Compound; Space group; Case; Functional; Remark; Formation energy [eV atom⁻¹]
MoWTe₂Se₂; #156; 1:1 superlattice; rev-vdW-DF2; -; -0.34
La₄Sb₂F₄BrCl; #25; 1:1 superlattice; LDA; doubtful: it includes the strain energy of another functional's geometry; -2.80
Co₂AgPd; #187; 2:2 superlattice; PBE; -; 0.27
Cu2ClBr; Pmc21; -; PBEsol; -; -0.37
ZrTiNbN3; P3m1; -; PET-OMAD-S (machine-learned potential); -; -1.69
CuAgAl2Se4; I-4; 1 + 1 superlattice; PBE; -; -0.61
HfTiN; #31; -; r2SCAN; doubtful: it includes the strain energy of another functional's geometry; -1.40
SnGeS2Se2; P3m1; 1 + 1 superlattice; LDA; -; -0.37
Ga6As4BiSb; Pmn21; 2 + 2 superlattice; r2SCAN+D3(BJ); doubtful: it includes the strain energy of another functional's geometry; -0.27
BaPBr; Cc; -; SevenNet-l3i5 (machine-learned potential); doubtful: it relaxed to a cell whose proportions differ from the given one's by over 8%; -0.98
InAlSbAs; #25; -; SevenNet-0 (machine-learned potential); -; -0.25
MoGeSi; I4mm; -; SevenNet-l3i5 (machine-learned potential); -; -0.30
Ba₂ZrTiO₆; #25; -; PBEsol; -; -3.29
Ni₂AgSn; #225; -; PBEsol; -; -0.10
BaSrTiSnO₆; #99; 1:1 superlattice; PBEsol; -; -2.75
SnSSe; -; free-standing 2D crystal; PET-OMAD-S+D3(BJ) (machine-learned potential); -; -0.34
gallium monosulfide; -; free-standing 2D crystal; r2SCAN+D3(BJ); -; -0.78
Cs₄LiAgBi₂; #38; 2:2 superlattice; PBE; -; -0.39
Y₂TaNbO₈; #3; 1:1 superlattice; SCAN; doubtful: it includes the strain energy of another functional's geometry; -3.53
La₂Y₂SbBi₃; #123; 1:1 superlattice; PET-OMAD-S+D3(BJ) (machine-learned potential); -; -0.93
bismuth trisulfide; -; free-standing 2D crystal; PBE+D3(BJ); -; -0.42
Mg₂TeSe; #123; 1:1 superlattice; PBE; -; -0.97
TiMoSiGe; #156; 3:3 superlattice; LDA; doubtful: it includes the strain energy of another functional's geometry; -0.35
HfSnGeSiO₈; #35; 1:1 superlattice; MACE-MPA-0 (machine-learned potential); -; -2.43